Calculated properties

Within r2SCAN meta-GGA, ZnO (wurtzite), Li content 16.7% and Ga content 16.7% of cation sites (0 GPa, Zn<sub>32</sub>Li<sub>8</sub>Ga<sub>8</sub>O<sub>48</sub> quasirandom supercell, single configuration) (remark: not checked against measurements) is found to have a thickness coupling coefficient kt² of 9.2 %. GaN (wurtzite), Be content 12.5% and Ge content 12.5% of cation sites (0 GPa, Ga<sub>36</sub>Be<sub>6</sub>Ge<sub>6</sub>N<sub>48</sub> quasirandom supercell, single configuration) was studied in r2SCAN meta-GGA (remark: not checked against measurements), where its thickness coupling coefficient kt² equals 0.8 %.